Computed values

rev-vdW-DF2 predicts that subsurface nitrogen occupying an interstitial position in Sc-terminated ScSi(010) (axes c < a < b, the most weakly bound atom of an adsorbed layer of 5.2 N atoms/nm² (3 per cell), with the others left on the surface, most stable site 2.15 to 4.3 Å deep) has a vertical position of N above the clean surface's outermost atoms of -3.31 angstrom, a N–Si nearest-neighbour distance of 1.84 angstrom, a N–Sc nearest-neighbour distance of 2.14 angstrom, a minimum separation between this N and the remaining N adatoms of 4.34 angstrom and a N Bader charge of -1.87 e.
rev-vdW-DF2 gives the transition state for N penetration into the Mo(111) surface (the most weakly bound atom of an adsorbed layer of 9.7 N atoms/nm² (5 per cell), with the others left on the surface, between its most stable site on the surface and that up to 2.15 Å deep) (remark: the layer reconstructs the surface, and other reconstructions may be lower; a whole plane shifted sideways, so it may depend on the slab's size; the saddle leads to a state with another adatom moved) a vertical position of N above the clean surface's outermost atoms of -2.34 angstrom, a N–Mo nearest-neighbour distance of 1.99 angstrom, a minimum separation between this N and the remaining N adatoms of 3.30 angstrom and a N Bader charge of -1.43 e.